DFT results

Cu3BrI2 [Imm2] was studied in PET-OMat-S (machine-learned potential) (remark: without LO-TO splitting), where its highest phonon wavenumber at q = 0 (without LO–TO splitting) equals 147 cm⁻¹.
Within GGA-PBEsol, Ba3SrFe2O9 [P-3m1] is found to have an atomic volume of 13.6 Å^3/atom.
Within GGA-PBEsol, LuHf2NbO8 [I-4m2] is found to have an atomic volume of 13.2 Å^3/atom.
Hf2ZrGe2 [P4/mbm] was studied in HSE06 hybrid DFT, where its formation energy equals -0.81 eV per atom.